{"formula": "NiAl", "sg": "Pm-3m, No. 221", "case": "F_Ni–O_Ni defect pair, with both F and O off-center,, CsCl type structure, 108-site supercell, 2.39 Å apart, on lattice sites 4.05 Å apart, sharing 2 host neighbours, F beside 2 Al, O beside 4 Al and 1 Ni", "xc": "r2SCAN meta-GGA", "nearest O–Al separation [Å]": 1.92, "distance of the oxygen atom from its nominal lattice position [Å]": 1.22}
{"formula": "oxygen at the Σ5 [001](310) symmetrical tilt grain boundary in fcc aluminum", "case": "interstitial, 3.96 solute atoms per nm²", "xc": "r2SCAN meta-GGA", "shortest O-Al contact [Å]": 1.87, "segregation-induced normal expansion of the grain boundary, relative to the undecorated boundary [Å]": 0.26}
{"formula": "RuAl", "sg": "Pm-3m, No. 221", "case": "interstitial O paired with F sitting off-centre in the Ru vacancy, CsCl type structure, 108-site supercell, 2.50 Å apart, sharing no host neighbours, F beside 2 Al and 1 Ru, O beside 2 Al and 1 Ru", "xc": "r2SCAN meta-GGA", "nearest O–Al separation [Å]": 1.78}